{"compound": "BaInAs", "space_group": "P3m1, trigonal", "method": "PBEsol", "theoretical min. direct gap [eV]": 0.769}
{"compound": "GaTaO4", "space_group": "F-43m, cubic", "method": "OFR2", "theoretical min. direct gap [eV]": 4.828}